formula; symmetry; case; theory; remark; result
Cd-doped wurtzite ZnO with Cd on 25% of cation sites; -; (0001) film, +1% biaxial strain, one Zn36Cd12O48 SQS, single-domain; PBEsol; "the same calculation in r2SCAN+rVV10 missed its lab check; the gap is narrow, which makes responses unsure"; piezoelectric modulus d33,f of a laterally clamped film along the surface normal 9.15 pm/V
freestanding (-101)-oriented monoclinic HfO2 (P21/c) thin film with a thickness of 10 cation layers; -; adsorbate-free; r²SCAN+rVV10; not checked against measurements; "specific surface energy (mean of both faces) 1.85 J m⁻²; ΔE vs. bulk monoclinic (P21/c) 400.6 meV per cation; size of the vacuum-level shift from one face to the other 0.01 eV"
a (100) superlattice of rutile TiO2 and SnO2; -; 2 and 2 cation planes in turn, stress-free, space group Pc, the ideal rutile cell's axes; LDA; not checked against measurements; "lattice parameter along the a axis 4.650 angstrom; cell length b 4.642 angstrom; unit-cell edge length c 3.062 angstrom; formula-unit volume 33.05 Å3"
gas-phase dissociation nBuOH → nBu + OH; -; parent molecule: 1-butanol; CCSD(T)//ωB97X-D3(BJ); not checked against measurements; bond dissociation energy at 0 K 3.97 eV
MeSH adsorbed on α-quartz SiO2(0001) with 9.7 geminal silanols per nm²; -; associative (non-dissociative) adsorption at 0.70 nm⁻²; r²SCAN+rVV10; -; "Q_Bader(adsorbate), net 0.07 e; vacuum-level change caused by the adsorbate -0.14 eV"
SiCH3 on Ru/Si-terminated RuSi(110) (CsCl prototype); -; -; r²SCAN+rVV10//rev-vdW-DF2; the same calculation in rev-vdW-DF2 missed its lab check; formation energy taking CH4(g), SiH4(g) and H2(g) as reference states -0.44 eV
isolated system of one neutral palladium atom and one neutral barium atom; -; lowest-lying state found, measured from the free-atom dissociation limit; scalar-relativistic ωB97M-V; not checked against measurements; "V(r = 1.4 Å) 41.47 eV; V(r = 1.5 Å) 25.59 eV; V(r = 1.6 Å) 15.36 eV; V(r = 1.8 Å) 4.542 eV; V(r = 2 Å) 0.222 eV; V(r = 2.2 Å) -1.372 eV"
the reaction SiBr3N(CH3)2* → N(CH3)2* + SiBr3* on Si-terminated hexagonal MoSi2(10-11); -; -; harmonic transition-state theory on rev-vdW-DF2; "this method missed its lab check on barriers; the surface itself rearranges; a lower path, on which other bonds change too, may exist"; log10(k_rev/s⁻¹) at 300 °C, per site at unit coverages -4.7
the gas-phase dissociative ionization e⁻ + Co(CO)(NO)(N2) → Co(CO)(N2) + NO⁺ + 2 e⁻; -; -; B2GP-PLYP-D3(BJ)//ωB97X-D3(BJ); "not checked against measurements; the double hybrid and the other functionals disagree; spin-contaminated"; thermochemical threshold at 0 K 9.95 eV
beta-N4Si3; P63/m, No. 176; interstitial Au atom, charge -2, spin 1/2, about Cs symmetry, nucleus: Si with 5 N at 1.73 to 2.05 Å, 3.58 Å from the atom with the most spin; DD-PBE0 on HSE06 geometries; "this charge is never the stable one; the isotropic part lacks core polarization"; "Fermi-contact hyperfine coupling a for silicon-29 -11.8 MHz; anisotropic part b of the silicon-29 hyperfine interaction (where A∥ = a + 2b) -2.23 MHz"
amorphous SiO2 (densified) containing one interstitial Al atom; -; EF at midgap; DD-PBE0 on r²SCAN geometries; "not checked against measurements; the glass is a bond-switching model"; ground-state charge state 1 e
the gas-phase dissociative ionization e⁻ + ZrCpF → ZrF⁺ + Cp + 2 e⁻; -; -; ωB97M-V//ωB97X-D3(BJ); not checked against measurements; thermochemical threshold at 0 K 11.32 eV
La2O3; P-3m1, No. 164; A-type structure, in shear on (0001) along [-12-10], other stresses relaxed; HSE06 on r²SCAN geometries; "the structure may change to another form before the highest stress; the indices depend on the axes' setting, which may be turned 180° about c from the usual one; on a coarse k-mesh that may miss the band edges"; bandgap at the r2SCAN peak stress 4.37 eV
substrate-free ultrathin film of anatase-type TiO2 (parent space group I41/amd, (100) orientation, 8 cation layers); -; 10 adsorbed H2O per face in a 2×1 cell (72 Å²); r²SCAN+rVV10; "not checked against measurements; some molecules are loosely bound and turn easily; sensitive to the arrangement of H; the k-mesh can miss a band edge"; "ionisation potential averaged over the two faces 6.41 eV; electron affinity averaged over both surfaces 3.65 eV; theoretical Eg (counting any surface states) 2.75 eV"
CH2CHCHCCH2* → CH2CCHCCH2* + H* on Mo(111); -; -; harmonic transition-state theory on RPBE//rev-vdW-DF2; -; "log10 kf(200 °C) in s⁻¹ 8.5; log10 kf(300 °C) in s⁻¹ 9.3; log10 kf(400 °C) in s⁻¹ 9.9; log10(k_rev/s⁻¹) at 300 °C, per site at unit coverages 6.0; base-10 logarithm of the reactive sticking coefficient at 300 °C 0.0"
KSn2; P63/mmc; r2SCAN structure; r²SCAN + SOC + Boltzmann transport with a constant mean free path; the same calculation in r2SCAN missed its lab check; "Hall carrier concentration nH at 295 K (from the magnitude of the mean RH) 4.21 ×10²² cm⁻³; 295 K Hall mobility per nm of MFP 0.852 cm²/(V s)"
bare (100)-oriented copper surface; -; ordered monolayer of the phosphonic acid C12H11O3P (R-PO(OH)2 → RPO3H* + ½ H2, R = biphenyl-4-yl), Γ = 4.51 molecules nm⁻², 2/cell; r²SCAN+rVV10 on rev-vdW-DF2 geometries; "this kind of calculation missed its lab check; such changes were mostly too negative"; ΔWF upon coating -1.82 eV
H interstitial in amorphous In-Ga-Zn-O (In:Ga:Zn = 1:2:1); -; total charge -1, r(H–Zn) = 1.61 Å, r(H–In) = 1.92 Å, r(H···O) = 2.33 Å to the nearest O; r2SCAN; "a learned potential made the glass; this method's wavenumbers just missed their lab check"; "ω_max of H (harmonic) 1679 cm-1; H Bader charge -0.45 e"
zincite (OZn); -; diffusion of Zn-site Ga via Zn vacancies, path: the lowest for long-range travel within one plane, charge -1; PBEsol; "a rival form or path lies close; not checked against measurements"; "migration volume (positive if pressure raises the barrier) -5.7 Å3; strain derivative of the migration barrier for biaxial strain in the (001) plane (tensile positive) 95 meV/%; (∂Em/∂ε)_min over orientations, uniaxial stress along [100], tension positive -8 meV/%; upper limit over orientations of the slope of hopping barrier versus tensile strain, uniaxial loading along [100] 83 meV/%"
gas-phase dissociation Ti(NEtMe)2 → Ti(NEtMe) + NEtMe; -; -; ωB97M-V//ωB97X-D3(BJ); "not checked against measurements; a ground state's spin is unsure"; bond dissociation energy at 0 K 3.48 eV
missing oxygen atom near the interface of o-Hf0.5Zr0.5O2(100) on a-SiO2; -; site 5.9 Å inside orthorhombic Hf0.5Zr0.5O2, counted from interface 1, coordinated to 1 Hf and 2 Zr; r2SCAN; "one site in one model; shallow levels aren't counted"; "equilibrium defect charge state for EF at the orthorhombic Hf0.5Zr0.5O2 VBM 2 e; thermodynamically stable charge state at EF = E_CBM of orthorhombic Hf0.5Zr0.5O2 -2 e"
amorphous oxide with a metal composition of In:Ga:Zn = 4:2:3; -; "O atom (bonded to 1 In, 2 Ga and 1 Zn; to 2 In and 2 Ga without the defect; 3.77 Å from the defect) at interstitial H (charge -1; as a hydroxyl; nearest metals Ga at 2.4 Å, Zn at 2.6 Å, Zn at 2.8 Å, In at 2.9 Å and Ga at 3.0 Å)"; r2SCAN; "such values missed their lab check; a learned potential made the glass; metals trap two of the electrons, and in HSE06 such forms are almost never as stable as charge +1"; "¹⁷O C_Q -3.82 MHz; EFG tensor asymmetry 0.72"
reaction Ta((CH3)3CN)(CH3NCH2)(N(CH3)2)2* → Ta((CH3)3CN)(N(CH3)2)2* + CH3NCH2* on N-terminated ε-TaN(10-11); -; -; optB88-vdW//rev-vdW-DF2; this method puts whole depositions too far uphill; reaction energy for separately adsorbed reactants and products -2.13 eV
F_O in amorphous In-Ga oxide (In:Ga = 2:1); -; O site, originally CN = 4 with r(Ga–O) = 1.87, 1.89 Å and r(In–O) = 2.41, 2.47 Å; HSE06 (relaxed in HSE06); "a learned potential made the glass; not checked against measurements; one site in one model"; (1+/1-) defect level below the bottom of the conduction band -0.42 eV
AlIr; Pm-3m, No. 221; off-center H on the Ir site; r2SCAN; -; "relaxation volume in a 216-site supercell -3.3 Å3; minimum interatomic distance between the defect atom and Ir 1.64 angstrom; distance of the H defect atom from the centre of its site 1.36 angstrom; Bader net charge of the hydrogen atom forming the defect -0.43 e"
pristine C54-TiSi2(001); -; 3-hexyne adsorbed, surface cell area 1.57 nm²; RPBE//r²SCAN+rVV10; "not checked against measurements; the adsorbed molecule has a nearly broken bond; the slab has a lower form"; non-dissociative adsorption energy (negative if bound) -1.14 eV
amorphous Al2O3 with 7.2 OH per nm²; -; "HfCl4 adsorbed on a full inhibitor layer of butylphosphonic acid (bound by BuPO3H2 + OH* → PC4H10O3* + H2O; 5.4 per nm²), less one molecule per cell,, 1.11 nm² cell"; optB88-vdW//r²SCAN+rVV10; "not checked against measurements; it binds more strongly between the inhibitors; one patch of a glass that a learned potential made; the reference layer relaxed to a lower form; the slab has a lower form"; non-dissociative adsorption energy (negative if bound) -0.93 eV
gas-phase reaction BMe2(OSiH3) → BMe2 + OSiH3; -; -; a collision-limit estimate on ωB97M-V//PBE0-D3(BJ); not checked against measurements; "upper bound on log10(k∞/s⁻¹) at 200 °C -50.2; upper bound on log10(k∞/s⁻¹) at 300 °C -38.1; upper bound on log10(k∞/s⁻¹) at 400 °C -29.6"
gas-phase reaction ZnH(OEt) → ZnH(OH) + C2H4; -; -; PBE0-D3(BJ); not checked against measurements; "heat of reaction at 298 K (ΔH, negative if exothermic) 61.4 kJ/mol; entropy change of the reaction at 298 K and 1 bar 140 J/(mol K)"
bare Cu(111) versus β-Si3N4(0001) with 6.0 Si-H and 6.0 NH per nm²; -; initial uptake of HfCl4 with no inhibitor, precursor at 10 Pa; transition-state theory on optB88-vdW//r²SCAN+rVV10 (no better than guessing on published processes); "r2SCAN+rVV10 missed its lab check on sticking probabilities; first steps on ideal surfaces, not a film's selectivity; the limits are for a further step that takes 1 s or no time; this approach missed its lab check on selectivity; uptake on H-terminated Si3N4 may be too low"; "lower limit of log10 of the uptake rate on Cu(111) over that on H-terminated Si3N4 (150 °C) 9.0; lower limit of log10 of the uptake rate on Cu(111) over that on H-terminated Si3N4 (250 °C) 5.2; lower limit of log10 of the uptake rate on Cu(111) over that on H-terminated Si3N4 (350 °C) 2.6; upper limit of log10 of the uptake rate on Cu(111) over that on H-terminated Si3N4 (150 °C) 23.6; upper limit of log10 of the uptake rate on Cu(111) over that on H-terminated Si3N4 (250 °C) 20.1; upper limit of log10 of the uptake rate on Cu(111) over that on H-terminated Si3N4 (350 °C) 17.6"
gas-phase reaction TeHEt → TeH2 + C2H4; -; -; r²SCAN-D4//PBE0-D3(BJ); not checked against measurements; heat of reaction at 298 K (ΔH, negative if exothermic) 99.3 kJ/mol
reaction Ni(cyclo[CCHCHCHCH])(CH2CHCH2)* → Ni(CH2CHCH2)* + cyclo[CCHCHCHCH]* on Ni/Si-terminated NiSi(111); -; -; rev-vdW-DF2; "the barrier may be far too high, as the path may not begin at the reactant's lowest pose; DFT didn't follow the whole path"; "breaking Ni-C bond distance at the TS 2.06 angstrom; absolute value of the transition-state imaginary frequency, frozen slab 32 cm-1; Bader charge on the adsorbate in the transition state (net) -1.53 e; E_ZPE(TS) − E_ZPE(IS) -0.01 eV"